DFT results

compound, symmetry, system, theory, remark, result
single Sn atom adsorbed on a suspended 2H-MoSe2 monolayer, -, -, dielectric-dependent range-separated hybrid r2SCAN, such values missed their lab check, E(+2/+1) - E_VBM 0.22 eV; E_CBM - E(+2/+1) 2.21 eV; vacuum-aligned ε(+2/+1) -5.76 eV; E(+1/0) - E_VBM 1.11 eV; E_CBM - E(+1/0) 1.33 eV; vacuum-aligned ε(+1/0) -4.88 eV
α-Ga2O3, R-3c, molybdenum interstitial, DFT-HSE06, a lower state may be missing; less sure for a partly filled d or f shell; an unsure finite-size correction; the host's gap may be too narrow; the guest may have taken a host atom's site; this method missed its lab check, E(+6/+5) - E_VBM 1.29 eV; E_CBM - E(+6/+5) 3.35 eV